zinc-blende ZnTe, $\mathrm{Al_{Zn}}$-$\mathrm{V_{Te}}$ complex, charge state +1, Cs symmetry by RPBE at r2SCAN's lattice (remark: the structure may be metastable in r2SCAN) -> length of the Al–Zn bond at the defect center in a supercell of 64 lattice sites with single-k-point sampling 2.673 angstrom